Relaxed structures from a DFT study of an As vacancy near the interface of Al2O3 on In0.5Ga0.5As(110)

They can include metastable forms and reference structures, such as a clean host or a free molecule. Learned potentials proposed many of the starting structures, and made any amorphous part.

A periodic cell (Al60As53Ga30H4In24O90, net moment 1 μB), relaxed in HSE06:
261
Lattice="11.849 0 0 0 12.4576 0 0.4713 -0.3127 30.4117" pbc="T T T"
As 1.645 4.14 0.153
As 1.634 8.235 0.204
As 7.366 8.276 0.189
As 1.626 12.427 0.323
As 7.824 4.158 0.435
Ga 3.102 6.194 0.497
Ga 9.082 1.922 0.645
Ga 8.909 6.472 0.66
Ga 8.953 10.043 0.726
Ga 2.748 2.094 0.848
As 7.759 12.293 0.846
Ga 2.738 10.299 0.851
H 8.58 12.307 2.123
In 0.222 4.132 2.359
In 6.127 4.173 2.501
In 0.286 8.223 2.452
In 6.076 8.213 2.481
In 0.166 12.356 2.504
As 10.495 2.032 2.635
As 4.477 2.113 2.579
As 4.447 6.169 2.591
As 10.45 6.207 2.559
As 4.421 10.254 2.636
As 10.456 10.239 2.653
In 5.858 12.393 2.72
Ga 3.057 2.042 4.619
As 1.689 4.112 4.578
As 7.674 4.097 4.618
Ga 9.048 6.182 4.636
As 1.732 8.217 4.643
As 7.637 8.233 4.605
As 1.726 12.382 4.633
Ga 9.012 2.004 4.658
Ga 3.124 6.152 4.665
Ga 3.082 10.295 4.722
Ga 9.006 10.306 4.675
As 7.605 12.39 4.701
As 4.505 2.005 6.643
As 10.365 1.984 6.737
In 6.095 4.11 6.723
In 11.935 4.079 6.659
As 4.464 6.145 6.729
As 10.369 6.169 6.734
In 0.116 8.247 6.709
In 6.063 8.221 6.713
In 0.107 12.374 6.696
As 4.471 10.305 6.763
As 10.334 10.32 6.765
In 6.092 12.36 6.85
Ga 2.817 2.014 8.373
Ga 8.974 1.959 8.81
As 7.639 4.043 8.824
As 1.661 4.1 8.798
Ga 3.108 6.149 8.795
Ga 8.997 6.13 8.824
As 1.724 8.231 8.784
As 7.638 8.222 8.806
Ga 8.925 10.361 8.839
As 1.697 12.357 8.825
Ga 3.133 10.294 8.852
As 7.506 -0.025 9.031
In 5.925 3.62 10.826
As 4.52 5.967 10.802
In 11.95 8.205 10.849
In 11.945 -0.081 10.941
As 10.313 1.959 10.925
As 10.383 6.093 10.884
In 6.002 8.207 10.862
As 10.342 10.291 10.851
As 4.542 10.467 10.874
In 11.96 3.981 10.95
In 5.682 0.543 11.097
Ga 3.12 6.035 12.825
Ga 8.822 10.323 12.816
As 1.863 3.896 12.908
Ga 8.906 6.046 12.895
As 1.767 8.136 12.859
As 7.576 8.156 12.949
Ga 3.156 10.217 12.913
As 7.453 -0.051 13.014
Ga 3.283 1.762 13.034
Ga 8.932 1.936 13.033
As 7.513 3.98 12.951
As 1.744 12.249 12.98
In 11.805 8.16 14.758
As 10.223 10.22 14.805
As 10.361 5.995 14.904
In 11.861 12.234 14.945
As 10.479 1.948 14.988
In 0.236 3.984 14.987
As 4.365 6.071 14.957
As 4.513 10.254 15.03
In 5.998 4.006 15.117
In 6.002 8.116 15.066
As 4.48 1.904 15.238
In 6.218 -0.108 15.38
Ga 2.558 6.329 16.636
Ga 2.771 9.929 16.74
Ga 8.958 10.226 16.919
As 7.911 3.8 16.967
Ga 9.018 5.987 17
As 1.07 8.194 17.034
As 1.692 12.212 16.969
Ga 2.824 1.953 17.055
As 7.598 8.037 17.178
Ga 9.581 1.757 17.297
As 1.476 4.15 17.308
As 7.848 -0.072 17.456
O 3.54 6.657 18.242
H 3.478 9.472 18.205
H 7.129 3.907 18.26
O 10.37 9.988 18.29
O 10.76 2.814 18.464
O 9.96 5.542 18.841
O 3.406 1.46 18.937
O 10.505 0.481 19.024
O 4.975 4.112 19.117
Al 11.312 4.423 19.076
Al 11.02 11.346 19.203
Al 2.119 0.141 19.322
Al 3.811 5.37 19.385
Al 3.858 8.001 19.36
Al 7.067 8.477 19.626
O 5.263 9.098 19.583
Al 9.762 9.13 19.734
O 8.079 9.903 19.689
O 0.815 11.191 19.776
O 8.789 7.689 19.87
Al 11.17 1.825 19.956
Al 4.017 2.744 19.987
O 6.293 11.615 20.089
O 2.794 4.154 20.218
Al 9.003 6.053 20.242
O 3.248 11.267 20.216
O 1.113 1.379 20.275
O 2.288 8.376 20.3
O 5.937 2.353 20.429
Al 6.235 4.073 20.369
O 0.705 5.73 20.407
O 4.553 6.641 20.398
Al 4.91 10.635 20.384
O 7.349 5.425 20.509
Al 1.926 10.105 20.533
O 10.952 3.622 20.731
O 11.295 8.564 20.682
Al 6.328 0.728 20.771
O 10.094 10.768 20.763
Al 8.113 11.24 20.755
Al 0.805 7.42 20.877
O 8.059 0.571 21.114
O 6.74 7.985 21.404
Al 1.665 4.659 21.478
Al 5.897 6.401 21.548
O 10.678 1.218 21.684
O 3.551 2.194 21.672
Al 1.863 1.827 21.794
O 5.405 4.59 21.861
O 9.838 5.96 21.86
Al 11.21 9.979 21.969
O 5.245 0.449 22.081
O 5.005 10.219 22.143
Al 9.028 1.447 22.235
Al 10.231 4.234 22.232
O 1.222 9.984 22.153
O 7.773 10.529 22.396
O 1.148 3.243 22.513
O 8.765 3.178 22.612
Al 6.489 9.282 22.559
O 2.622 5.48 22.709
O 0.583 7.112 22.7
O 1.429 0.543 22.961
Al 4.825 2.012 22.985
Al 10.645 7.188 22.985
Al 11.483 0.455 23.054
O 5.169 6.656 23.128
O 10.446 8.917 23.185
Al 4.321 5.08 23.309
O 11.063 11.275 23.292
Al 4.777 11.649 23.257
O 8.956 0.476 23.715
O 11.147 4.421 23.714
Al 1.976 9.706 23.721
O 2.896 8.225 23.842
O 6.462 2.015 23.879
Al 1.969 6.663 23.903
Al 7.972 11.426 23.946
O 4.293 3.465 24.026
Al 7.618 3.343 24.107
O 3.211 10.947 24.137
O 4.103 0.781 24.158
O 6.162 8.756 24.187
O 6.276 11.739 24.202
Al 0.48 3.033 24.288
O 11.195 1.597 24.359
Al 4.536 7.688 24.392
Al 2.362 0.602 24.484
O 10.139 6.744 24.609
Al 10.733 10.077 24.594
O 6.941 4.789 24.652
O 3.614 6.064 24.895
O 0.711 9.731 24.917
O 2.077 2.278 24.951
O 8.883 10.322 24.954
Al 9.524 1.323 25.224
Al 11.25 5.374 25.25
Al 6.035 0.736 25.258
O 8.836 2.958 25.349
O 0.92 6.435 25.383
Al 3.709 2.833 25.559
O 12.105 3.878 25.847
Al 6.565 8.53 25.902
O 2.069 -0.153 26.042
O 7.735 0.524 25.958
Al 3.327 11.065 25.974
O 7.54 7.038 26.074
Al 9.289 7.062 26.142
O 4.83 8.205 26.115
O 5.023 1.84 26.329
Al 6.862 5.339 26.285
O 4.931 11.488 26.312
O 10.785 10.347 26.373
Al 3.794 5.652 26.626
O 3.006 4.027 26.723
O 10.215 5.682 26.748
O 2.529 9.748 26.826
Al 0.664 9.981 26.769
Al 8.996 10.13 26.777
O 10.105 1.455 26.872
O 7.15 9.846 26.916
O 5.382 5.474 27.068
Al 1.195 6.852 27.13
Al 8.995 3.079 27.152
Al 1.336 3.704 27.237
O 9.463 8.4 27.271
O 2.911 7 27.423
O 7.736 4.329 27.48
Al 3.751 8.601 27.502
O 12.164 8.308 27.579
Al 7.929 0.372 27.718
Al 5.767 10.758 27.681
Al 1.77 0.36 27.811
O 0.955 2.014 27.814
O 0.759 5.304 27.938
O 0.509 11.498 27.953
O 9.085 11.5 27.968
Al 4.968 1.235 28.072
Al 11.097 1.892 28.238
O 6.293 -0.097 28.287
O 3.397 0.592 28.264
O 8.062 2.015 28.275
O 10.413 3.541 28.308
Al 10.872 5.241 28.334
O 4.758 9.599 28.473
Al 10.674 8.281 28.609
Al 10.732 11.511 28.773
Al 6.965 3.339 28.85
O 5.447 2.59 29.013
O 10.52 6.632 29.338
O 10.702 0.74 29.494
O 10.585 9.84 29.479
H 4.648 5.887 29.76

A periodic cell (Al120As107Ga60H8In48O180, charge +1), relaxed in HSE06:
523
Lattice="11.849 12.4576 0 -11.849 12.4576 0 0.4713 -0.3127 30.4117" pbc="T T T"
As 1.639 4.121 0.15
As 1.63 8.212 0.199
As -4.491 8.261 0.184
As 7.359 8.253 0.183
As 1.648 16.572 0.158
As 1.631 20.669 0.2
As -10.229 12.407 0.319
As 1.633 12.415 0.32
As -4.026 16.597 0.436
As 7.817 16.597 0.434
Ga 3.097 6.172 0.493
Ga 3.099 18.626 0.496
Ga -2.763 14.364 0.642
Ga 9.075 14.363 0.637
Ga -2.95 6.455 0.658
Ga -2.901 10.025 0.723
Ga 8.941 10.025 0.717
Ga -2.942 18.911 0.663
Ga -9.118 10.275 0.845
Ga 2.733 10.277 0.843
As -4.087 12.276 0.839
As 7.752 12.275 0.831
Ga -9.108 14.531 0.844
Ga 2.753 14.534 0.88
H -3.263 12.293 2.113
H 8.573 12.291 2.107
In 0.212 4.113 2.351
In 0.278 8.199 2.444
In 0.232 16.568 2.367
In 0.279 20.656 2.444
In -5.782 8.19 2.471
In 6.069 8.188 2.471
In -11.695 12.333 2.493
In 0.176 12.336 2.503
In -5.722 16.604 2.499
In 6.118 16.599 2.495
As -1.361 2.011 2.631
As 4.446 6.142 2.587
As -1.41 6.185 2.559
As -7.436 10.233 2.633
As -1.392 10.221 2.644
As 4.415 10.229 2.629
As -7.373 14.546 2.572
As -1.348 14.469 2.632
As 4.468 14.548 2.627
As -1.4 18.637 2.562
As 4.448 18.603 2.586
As -1.402 22.673 2.641
In -5.993 12.366 2.7
In 5.846 12.369 2.692
As 1.686 4.083 4.57
Ga -2.82 6.151 4.628
As -4.218 8.209 4.595
As 1.736 8.184 4.628
As 7.632 8.198 4.595
As -10.131 12.357 4.623
As 1.732 12.357 4.631
Ga 8.991 14.435 4.641
Ga -8.796 14.471 4.606
As -4.172 16.522 4.616
As 1.7 16.54 4.584
As 7.657 16.527 4.619
Ga -2.8 18.606 4.638
As 1.736 20.637 4.629
Ga 3.126 6.119 4.658
Ga -8.78 10.263 4.713
Ga -2.841 10.273 4.662
Ga 3.076 10.266 4.713
Ga 8.99 10.272 4.654
As -4.236 12.364 4.673
As 7.596 12.358 4.671
Ga -2.825 14.435 4.654
Ga 3.07 14.471 4.696
Ga 3.132 18.572 4.661
In 0.072 4.054 6.634
As -7.348 14.434 6.636
As -1.5 1.963 6.725
As -1.493 6.14 6.724
As 4.467 6.104 6.727
In -5.791 8.185 6.697
In 0.115 8.203 6.681
In 6.059 8.186 6.697
As -7.38 10.275 6.75
As -1.482 10.292 6.729
In 0.141 12.348 6.707
As -1.453 14.42 6.721
In -5.742 16.531 6.721
In 0.128 16.506 6.679
In 6.055 16.503 6.705
As -1.482 18.568 6.737
As 4.461 18.573 6.735
In 0.116 20.645 6.682
As -1.489 22.721 6.717
In 0.089 24.804 6.673
As 4.464 10.263 6.755
In -5.763 12.328 6.796
In 6.035 12.356 6.775
As 4.444 14.436 6.76
Ga -9.044 14.427 8.351
As 1.651 4.054 8.779
Ga -2.854 6.112 8.81
Ga 3.11 6.091 8.787
As -4.209 8.206 8.789
As 1.714 8.159 8.764
As 7.64 8.162 8.789
Ga 3.081 10.241 8.814
Ga -8.728 10.268 8.823
Ga -2.862 10.292 8.797
Ga 8.993 10.259 8.788
As -10.166 12.325 8.801
As 1.712 12.326 8.805
As 7.623 12.332 8.847
Ga -2.822 14.41 8.791
Ga 3.057 14.422 8.825
Ga 8.976 14.41 8.806
As 1.69 16.499 8.793
As 7.628 16.492 8.804
Ga -2.86 18.535 8.819
Ga 3.07 18.574 8.782
As 1.714 20.669 8.766
As -4.238 12.382 8.903
As -4.233 16.443 8.851
As 4.517 5.813 10.803
In 0.112 8.189 10.835
As -1.497 10.267 10.847
As 4.478 18.634 10.806
In 0.114 20.633 10.837
As -1.492 22.713 10.847
As -1.551 1.938 10.918
In 0.067 3.971 10.894
As -1.476 6.094 10.883
In 6.027 8.004 10.854
In -5.824 8.319 10.854
As 4.485 10.155 10.851
As -7.326 10.521 10.855
In 0.121 12.339 10.891
In 5.999 12.308 10.913
In 11.925 12.363 10.893
In -5.94 12.886 10.915
As -1.504 14.395 10.92
As 4.426 14.403 10.898
In -5.929 15.92 10.858
In 0.111 16.451 10.897
In 6.01 16.495 10.871
As -1.479 18.54 10.882
Ga 3.159 6.068 12.84
Ga -2.988 10.303 12.828
Ga 8.877 10.269 12.842
Ga 3.116 18.556 12.849
As 1.743 4.009 12.939
Ga -2.924 6.058 12.913
As 1.763 8.136 12.863
Ga -8.648 10.244 12.93
Ga 3.161 10.212 12.935
As 1.766 12.275 12.946
As -4.318 16.408 12.936
As 1.758 16.478 12.946
Ga -2.935 18.48 12.899
As 1.763 20.65 12.867
As 7.587 8.122 12.95
As -4.265 8.163 12.95
As -10.115 12.273 12.955
As 7.514 12.33 13.04
As -4.355 12.384 12.996
Ga -2.88 14.376 13.031
Ga 3.104 14.381 13.011
Ga 8.919 14.374 13.011
As 7.551 16.46 12.99
Ga -9.004 14.368 13.479
In -0.024 8.168 14.775
As -1.592 10.229 14.815
In -0.025 20.598 14.78
As -1.593 22.652 14.832
As -1.513 6.04 14.941
In 0.05 12.241 14.915
As -1.516 18.464 14.929
As -1.408 1.939 14.996
As 4.371 6.075 14.974
As 4.511 10.24 15.037
As -7.334 10.252 15.045
In 11.845 12.237 14.959
As -1.359 14.395 15.005
In 0.187 16.473 15.037
As 4.368 18.545 14.969
In 0.139 4.014 15.054
In -5.832 8.116 15.067
In 6.018 8.114 15.067
As 4.451 14.379 15.146
In -5.815 16.493 15.102
In 5.989 16.472 15.126
In -5.619 12.319 15.339
As -7.356 14.387 15.28
In 6.178 12.349 15.358
Ga 2.557 6.33 16.652
Ga 2.564 18.778 16.654
Ga -9.081 9.927 16.757
Ga 2.774 9.931 16.757
Ga -2.887 10.225 16.915
Ga 8.946 10.225 16.928
Ga -2.857 5.989 17.029
As -10.162 12.218 16.967
As 1.695 12.21 16.964
Ga 2.827 14.404 17.023
As -3.936 16.245 16.973
As 7.899 16.252 16.977
Ga -2.849 18.444 17.022
As 1.076 8.197 17.052
Ga -9.052 14.421 17.091
As 1.078 20.644 17.054
As -4.258 8.048 17.187
As 7.589 8.04 17.19
As 1.461 4.155 17.32
Ga -2.242 14.178 17.32
Ga 9.571 14.197 17.328
As 1.482 16.604 17.32
As -4.02 12.382 17.435
As 7.815 12.385 17.436
H -8.359 9.5 18.205
H 3.494 9.483 18.206
H -4.753 16.35 18.244
O 3.542 6.653 18.253
O -1.487 9.995 18.29
H 7.11 16.358 18.265
O 3.55 19.116 18.253
O -1.491 22.453 18.293
O -1.093 2.822 18.47
O -1.082 15.281 18.468
O -1.895 18.001 18.847
O -1.903 5.544 18.85
O -8.454 13.927 18.935
O 3.406 13.926 18.91
O -1.348 12.947 19.004
O 10.494 12.945 19.013
Al -0.546 4.433 19.1
O -6.877 16.569 19.124
O 4.974 16.571 19.122
Al -0.534 16.891 19.094
Al 11.006 11.35 19.212
Al -0.837 11.351 19.206
Al -9.742 12.596 19.33
Al 2.119 12.604 19.315
Al 3.814 5.372 19.402
Al 3.855 7.999 19.371
Al 3.812 17.828 19.397
Al 3.856 20.453 19.38
Al -4.789 8.483 19.636
Al 7.061 8.48 19.638
O -6.595 9.099 19.587
O 5.257 9.098 19.588
Al -2.093 9.133 19.735
O -3.775 9.908 19.69
O 8.075 9.905 19.693
Al -2.093 21.587 19.738
O 0.81 11.197 19.768
O 0.808 23.653 19.77
O -3.069 7.692 19.872
O -3.067 20.147 19.873
Al -0.688 1.829 19.964
Al -0.68 14.288 19.96
Al -7.836 15.203 19.998
Al 4.012 15.199 19.981
O -5.562 11.616 20.089
O 6.29 11.613 20.091
O 2.787 4.156 20.22
O -8.611 11.27 20.214
O 3.242 11.269 20.21
O 2.79 16.611 20.219
Al -2.853 18.511 20.25
O 1.105 1.38 20.276
Al -2.858 6.058 20.254
O 2.28 8.378 20.295
O 1.113 13.838 20.269
O 2.281 20.835 20.298
O 0.689 5.723 20.403
O 4.55 6.645 20.411
Al -6.947 10.639 20.389
Al 4.904 10.637 20.389
O -5.921 14.807 20.433
O 5.931 14.807 20.428
Al -5.617 16.527 20.38
Al 6.229 16.527 20.381
O 0.694 18.18 20.404
O 4.546 19.098 20.415
O -4.508 5.425 20.515
Al 1.917 10.108 20.532
O -4.504 17.879 20.513
Al 1.914 22.563 20.535
O -0.913 3.619 20.741
O -0.559 8.566 20.675
O -0.906 16.076 20.739
O -0.557 21.023 20.677
O -1.758 10.773 20.762
O 10.091 10.77 20.767
Al -3.745 11.238 20.766
Al 8.103 11.236 20.768
Al -5.529 13.183 20.781
Al 6.321 13.183 20.777
Al 0.795 7.418 20.876
Al 0.796 19.873 20.878
O -3.796 13.027 21.112
O 8.053 13.026 21.114
O -5.116 7.986 21.409
O 6.736 7.984 21.411
Al 1.657 4.658 21.483
Al 1.661 17.112 21.481
Al -5.955 6.399 21.56
Al 5.894 6.4 21.559
O -1.176 13.665 21.677
O 10.67 13.667 21.683
O -8.308 14.648 21.674
O 3.546 14.644 21.663
Al 1.853 1.824 21.8
Al 1.858 14.28 21.795
O -2.02 5.959 21.867
O -6.453 17.045 21.864
O 5.399 17.044 21.868
O -2.018 18.414 21.865
Al -0.646 9.976 21.971
Al -0.646 22.432 21.976
O -6.855 10.216 22.142
O 4.995 10.215 22.144
O -6.622 12.9 22.081
O 5.232 12.899 22.08
Al -1.633 4.232 22.242
O 1.215 9.982 22.151
Al -2.825 13.9 22.236
Al 9.02 13.9 22.239
Al -1.628 16.688 22.239
O 1.214 22.44 22.154
O -4.083 10.527 22.402
O 7.767 10.525 22.404
O 1.138 3.242 22.513
O 1.143 15.696 22.512
Al -5.37 9.282 22.567
Al 6.48 9.281 22.568
O -3.093 15.629 22.613
O 8.753 15.631 22.615
O 2.617 5.479 22.708
O 0.575 7.106 22.696
O 2.617 17.935 22.709
O 0.576 19.563 22.698
Al -1.21 7.184 22.993
O -10.43 12.995 22.963
O 1.422 12.994 22.958
Al -7.035 14.462 22.994
Al 4.815 14.463 22.987
Al -1.21 19.639 22.993
O 5.166 6.65 23.137
Al -0.373 12.907 23.052
Al 11.471 12.907 23.058
O 5.166 19.108 23.137
O -1.411 8.912 23.182
O -1.411 21.367 23.186
Al 4.314 5.075 23.317
O -0.793 11.269 23.294
O 11.056 11.268 23.298
Al -7.086 11.642 23.26
Al 4.765 11.643 23.26
Al 4.315 17.533 23.317
O -0.711 4.417 23.719
Al 1.968 9.701 23.722
O -2.899 12.928 23.713
O 8.951 12.926 23.715
O -0.707 16.874 23.717
Al 1.968 22.157 23.724
O 2.889 8.22 23.842
O 2.888 20.676 23.842
Al 1.963 6.659 23.906
O -5.398 14.461 23.88
O 6.452 14.462 23.878
Al 1.963 19.114 23.906
Al -3.886 11.425 23.958
Al 7.964 11.423 23.958
O -7.566 15.916 24.029
O 4.281 15.914 24.025
O -8.646 10.94 24.14
O 3.201 10.943 24.139
Al -4.243 15.788 24.111
Al 7.603 15.791 24.113
O -5.698 8.754 24.192
O 6.151 8.753 24.193
O -5.585 11.73 24.199
O 6.266 11.731 24.199
O -7.758 13.232 24.163
O 4.092 13.233 24.159
Al 0.471 3.029 24.293
Al 0.475 15.485 24.29
O -0.664 1.595 24.359
Al 4.527 7.684 24.397
O -0.662 14.051 24.354
Al 4.527 20.141 24.398
Al -9.499 13.055 24.488
Al 2.351 13.05 24.485
O -1.717 6.741 24.615
Al -1.124 10.07 24.596
O -1.717 19.194 24.615
Al -1.125 22.526 24.599
O -4.919 17.236 24.652
O 6.927 17.238 24.655
O 3.604 6.058 24.898
O 0.701 9.721 24.915
O 2.068 14.727 24.949
O 3.605 18.514 24.898
O 0.702 22.179 24.918
O 2.068 2.274 24.95
O -2.974 10.313 24.955
O 8.876 10.312 24.958
Al -2.329 13.774 25.223
Al 9.515 13.774 25.226
Al -0.607 5.369 25.256
Al -5.832 13.175 25.267
Al 6.02 13.179 25.263
O -3.022 15.406 25.35
Al -0.606 17.824 25.255
O 0.912 6.429 25.384
O 8.824 15.407 25.351
O 0.913 18.885 25.384
Al -8.149 15.285 25.563
Al 3.701 15.281 25.56
O 0.249 16.327 25.849
O 0.247 3.872 25.852
Al -5.292 8.523 25.907
Al 6.557 8.52 25.908
Al -8.528 11.062 25.979
Al 3.32 11.062 25.98
O -9.788 12.299 26.045
O 2.055 12.296 26.041
O -4.124 12.963 25.954
O 7.727 12.965 25.953
O -4.318 7.03 26.074
Al -2.569 7.056 26.147
O -7.027 8.199 26.119
O 4.823 8.196 26.12
O -4.317 19.485 26.074
Al -2.569 19.51 26.147
O -6.922 11.491 26.311
O 4.927 11.484 26.308
O -6.835 14.292 26.333
O 5.016 14.29 26.33
Al -4.996 17.787 26.285
Al 6.852 17.79 26.287
O -1.072 10.339 26.373
O -1.072 22.794 26.377
Al 3.786 5.645 26.629
Al 3.786 18.101 26.629
O 2.997 4.02 26.726
O 2.999 16.475 26.724
O -1.644 5.674 26.751
O 2.522 9.742 26.825
Al 0.656 9.973 26.769
Al -2.86 10.122 26.779
Al 8.988 10.12 26.781
O -1.641 18.13 26.751
O 2.523 22.2 26.826
Al 0.657 22.429 26.771
O -4.707 9.84 26.918
O 7.142 9.837 26.919
O -1.751 13.902 26.871
O 10.096 13.903 26.873
O 5.374 5.463 27.067
Al 1.187 6.845 27.133
O 5.374 17.925 27.071
Al 1.188 19.3 27.134
Al 1.328 3.697 27.243
Al -2.861 15.529 27.153
Al 8.986 15.531 27.154
Al 1.33 16.151 27.24
O -2.395 8.393 27.275
O -2.394 20.847 27.275
O 2.903 6.993 27.425
O 2.903 19.45 27.424
Al 3.741 8.594 27.505
O -4.12 16.78 27.482
O 7.728 16.781 27.483
Al 3.742 21.052 27.506
O 0.306 8.301 27.581
O 0.308 20.756 27.581
Al -6.089 10.754 27.683
Al 5.759 10.752 27.682
Al -3.927 12.82 27.716
Al 7.922 12.82 27.716
O 0.947 2.005 27.815
Al -10.087 12.809 27.816
Al 1.761 12.807 27.815
O 0.948 14.461 27.815
O 0.75 5.297 27.941
O 0.753 17.751 27.941
O -2.771 11.492 27.97
O 0.501 11.488 27.956
O 9.077 11.492 27.969
O 0.501 23.947 27.955
Al -6.888 13.688 28.076
Al 4.96 13.685 28.074
Al -0.76 1.883 28.237
Al -0.759 14.339 28.237
O -1.444 3.532 28.309
Al -0.985 5.232 28.336
O -5.562 12.356 28.288
O 6.287 12.354 28.286
O -8.459 13.042 28.266
O 3.392 13.031 28.254
O -3.796 14.464 28.27
O 8.051 14.464 28.27
O -1.442 15.988 28.309
Al -0.982 17.688 28.336
O -7.101 9.598 28.473
O 4.748 9.597 28.474
Al -1.182 8.271 28.61
Al -1.181 20.727 28.61
Al -1.124 11.501 28.775
Al 10.724 11.501 28.773
Al 6.955 15.788 28.85
Al -4.89 15.787 28.851
O -6.41 15.041 29.018
O 5.437 15.04 29.016
O -1.338 6.622 29.341
O -1.334 19.078 29.342
O -1.269 9.83 29.48
O -1.151 13.188 29.494
O 10.696 13.188 29.494
O -1.271 22.287 29.478
H 4.646 5.864 29.759
H 4.645 18.326 29.759
